Calculated properties

Zr₅ZnSn₁.₅Sb₁.₅ [P6₃/mcm], random alloy by r²SCAN -> formation enthalpy -0.74 eV atom⁻¹